Formula & Symmetry & System & Functional & Remark & Substitution energy E$_{sub}$ [eV] \\
\hline
BaHfS3 & Cmmm & V substituting for Hf, 1 in 6 & DFT-PBEsol & - & 2.8 \\
MgYAu$_{2}$ & P6$_{3}$/mmc, hexagonal & point defect In$_{Mg}$, site fraction 1/8 & AM05 & doubtful: it includes the strain energy of another functional's geometry & 0.1 \\
Ta$_{10}$Ga$_{6}$C & P$\bar{3}$1m, trigonal & point defect Pb$_{Ga}$, site fraction 1/12 & DFT (r2SCAN) & - & 2.3 \\
beta-gadolinium molybdate & P$\bar{4}$2$_{1}$m, tetragonal & vanadium substituting for Mo (site 1 of 2), site fraction 1/6 & DFT-PBEsol & - & 1.2 \\
HfZrNb$_{2}$S$_{8}$ & C2/m, monoclinic & point defect Br$_{S}$ (site 1 of 4), site fraction 1/16 & r2SCAN+D3(BJ) & - & -0.6 \\
Zr3TiSb2As2 & P3m1 & Hf substituting for Zr (site 2 of 3), 1 in 12 & DFT-PBEsol & - & 0.4 \\
A15 trimolybdenum silicide & - & point defect Cu$_{Mo}$, site fraction 1/24 & DFT-PBEsol & - & 1.9 \\
zirconium monosulfide & P4/nmm, tetragonal & point defect Sc$_{Zr}$, site fraction 1/16 & hybrid DFT (HSE06) & - & -0.7 \\
Cs$_{2}$SiH$_{6}$ & Fm$\bar{3}$m, cubic & point defect Ga$_{Si}$, site fraction 1/8 & DFT (r2SCAN) & doubtful & 2.7 \\
YPd5Si & P4/mmm & Cu substituting for Pd (12-fold site), 1 in 20 & DFT-PBEsol & - & 1.1 \\
La$_{8}$Ge$_{5}$Sn & I$\bar{4}$, tetragonal & point defect Si$_{Ge}$ (site 1 of 2), site fraction 1/10 & vdW-DF2 & doubtful: it includes the strain energy of another functional's geometry & 0.5 \\
Zr$_{3}$AlC$_{2}$ MAX phase & - & point defect Y$_{Zr}$ (6-fold site), site fraction 1/18 & DFT-PBEsol & - & 1.6 \\
Cd$_{3}$HgTe$_{4}$ & Amm2, orthorhombic & point defect Ga$_{Hg}$, site fraction 1/4 & hybrid DFT (HSE06) & doubtful: it includes the strain energy of another functional's geometry & 0.5 \\
Y2CrFe & R3m & Ni substituting for Cr, 1 in 7 & DFT-PBEsol & - & -0.6 \\
Sc$_{5}$Co$_{2}$Au & Fmmm, orthorhombic & point defect Ni$_{Au}$, site fraction 1/4 & PET-OMat-S (machine-learned potential) & - & 1.0 \\
copper(II) tetracyanoborate & - & point defect P$_{N}$ (site 1 of 3) in a sheet, site fraction 1/8 & optPBE-vdW & doubtful: it includes the strain energy of another functional's geometry & 1.2 \\
CaCuAs & P31m, trigonal & point defect Ni$_{Cu}$, site fraction 1/9 & mBEEF & doubtful: it includes the strain energy of another functional's geometry & 0.3 \\
In8SeS7 & Pm & P substituting for S (site 1 of 7), 1 in 14 & AM05 & doubtful: it includes the strain energy of another functional's geometry & 1.9 \\
Co$_{2}$AlSi$_{2}$ & P$\bar{3}$m1, trigonal & point defect Sb$_{Co}$, site fraction 1/12 & r2SCAN-L & doubtful: it includes the strain energy of another functional's geometry & 5.2 \\
MgP$_{2}$H$_{10}$O$_{10}$ & P$\bar{1}$, triclinic & point defect Ge$_{P}$, site fraction 1/4 & PET-OMat-S+D3(BJ) (machine-learned potential) & - & 2.9 \\
BaMg$_{2}$Si$_{2}$ & I4/mmm, tetragonal & point defect La$_{Ba}$, site fraction 1/5 & PET-OMat-S (machine-learned potential) & - & -0.3 \\
HfZr$_{5}$TiN$_{7}$ & Cm, monoclinic & point defect B$_{N}$ (site 6 of 7), site fraction 1/21 & DFT-PBEsol & - & 2.6 \\
MgZrRh & Pnma, orthorhombic & point defect Cu$_{Rh}$, site fraction 1/8 & r2SCAN+rVV10 & - & 1.5 \\
Ti$_{2}$CoAl & Cm, monoclinic & vanadium substituting for Ti (3-fold site), site fraction 1/18 & MS-PBEl & doubtful: it includes the strain energy of another functional's geometry & 0.1 \\
scheelite-type CaMoO4 & I41/a & Sc substituting for Ca, 1 in 8 & hybrid DFT (HSE06) & - & 0.8 \\
MgHfNiZn & F$\bar{4}$3m, cubic & point defect Cd$_{Mg}$, site fraction 1/8 & hybrid DFT (HSE06) & - & 0.2 \\
Rb$_{2}$MgCdF$_{6}$ & P4/mmm, tetragonal & point defect Bi$_{Cd}$, site fraction 1/4 & r2SCAN+D3(BJ)-ATM & - & 3.7 \\
B20 RuGe & P213 & Os substituting for Ru, 1 in 16 & DFT-PBEsol & - & 0.7 \\
zinc-blende gallium phosphide & F$\bar{4}$3m, cubic & point defect Re$_{Ga}$, site fraction 1/16 & DFT (LDA) & doubtful: it includes the strain energy of another functional's geometry & 2.5 \\
double perovskite MgLa$_{2}$GeO$_{6}$ & - & point defect In$_{Ge}$, site fraction 1/4 & BLYP & doubtful: it includes the strain energy of another functional's geometry & 2.5 \\
BaCoSe$_{2}$O$_{8}$ & R$\bar{3}$, rhombohedral & point defect N$_{O}$ (4-fold site), site fraction 1/24 & DFT-PBEsol & - & 4.1 \\
magnesium orthovanadate & Cmce, orthorhombic & point defect Ir$_{V}$, site fraction 1/4 & DFT-PBEsol & - & 8.8 \\